crystal, space group, method, r2SCAN electron mean free path at 300 K [nm]
LiTaPt2, No. 139, "phonons alone in r²SCAN, at 300 K", 24.7
AlB2-type MgB2, -, "phonons alone in r²SCAN, at 300 K", 18.4